Simulation summary

1. YGaAl2N4 (P3m1), neutral N vacancy (next to 3 Al and 1 Ga), 32-atom cell: GGA-PBE average outward relaxation of the first-neighbor shell around the defect 0.013 Å, greatest distance moved by any host atom 0.194 Å
2. NiCu2Al (F-43m), neutral Cu vacancy (next to 4 Cu and 4 Ni), 32-atom cell: GGA-PBEsol average outward relaxation of the first-neighbor shell around the defect -0.088 Å, greatest distance moved by any host atom 0.105 Å
3. rhombohedral Zn5MgO6 (R3, #146), neutral Zn vacancy (site 1 of 3), 24-atom host supercell: GGA-PBEsol average outward relaxation of the first-neighbor shell around the defect 0.205 Å, greatest distance moved by any host atom 0.218 Å
4. monoclinic K6Si2O7 (P2_1/c, #14), neutral K vacancy (site 1 of 3), 30-atom host supercell: GGA-PBE average outward relaxation of the first-neighbor shell around the defect 0.165 Å, greatest distance moved by any host atom 0.513 Å
5. tetragonal Ag6AuPd (P4/mmm, #123), neutral Au on the Pd site, 32-atom host supercell: r²SCAN average outward relaxation of the first-neighbor shell around the defect 0.018 Å, greatest distance moved by any host atom 0.021 Å
6. monoclinic Ni8GeSi3 (Pm, #6), neutral Ni vacancy (site 6 of 8), 24-atom host supercell: GGA-PBEsol average outward relaxation of the first-neighbor shell around the defect -0.034 Å, greatest distance moved by any host atom 0.162 Å
7. RbLi6BiO6 (R-3m), neutral O vacancy, 28-atom cell: GGA-PBE average outward relaxation of the first-neighbor shell around the defect 0.240 Å, greatest distance moved by any host atom 0.412 Å
8. trigonal Mo2S2TeSe (P3m1, #156), neutral Mo on the Se site (site 2 of 2), 36-atom host supercell: rev-vdW-DF2 average outward relaxation of the first-neighbor shell around the defect -0.117 Å, greatest distance moved by any host atom 0.119 Å
9. Sn2GeSi (R3m), neutral Sn-on-Si antisite, 28-atom cell: GGA-PBE average outward relaxation of the first-neighbor shell around the defect 0.169 Å, greatest distance moved by any host atom 0.173 Å
10. tetragonal Mg2Zr3Sr3 (P-4m2, #115), neutral Sr vacancy (14-fold site), 32-atom host supercell: GGA-PBE average outward relaxation of the first-neighbor shell around the defect -0.043 Å, greatest distance moved by any host atom 0.501 Å
11. KIr4O8 (I4/m), neutral O vacancy (site 2 of 2), 26-atom cell: GGA-PBE average outward relaxation of the first-neighbor shell around the defect -0.118 Å, greatest distance moved by any host atom 0.184 Å
12. monoclinic ZnCdMgO3 (P2_1, #4), neutral O vacancy (next to 1 Cd, 1 Mg and 2 Zn), 24-atom host supercell: GGA-PBEsol average outward relaxation of the first-neighbor shell around the defect -0.039 Å, greatest distance moved by any host atom 0.729 Å
13. trigonal Al2GaIn3N6 (P3m1, #156), neutral N vacancy (next to 4 Al), 36-atom host supercell: GGA-PBE average outward relaxation of the first-neighbor shell around the defect 0.108 Å, greatest distance moved by any host atom 0.177 Å
14. Ti4GeSi7 (C2), neutral Ge-on-Ti antisite (site 1 of 3), 24-atom cell: GGA-PBEsol average outward relaxation of the first-neighbor shell around the defect 0.109 Å, greatest distance moved by any host atom 0.174 Å
15. SnSi3 (P-4m2), neutral Sn-on-Si antisite (next to 2 Si and 2 Sn), 32-atom cell: GGA-PBEsol average outward relaxation of the first-neighbor shell around the defect 0.168 Å, greatest distance moved by any host atom 0.174 Å
16. ZnCd3O4 (P-43m), neutral O vacancy, 32-atom cell: GGA-PBE average outward relaxation of the first-neighbor shell around the defect -0.098 Å, greatest distance moved by any host atom 0.404 Å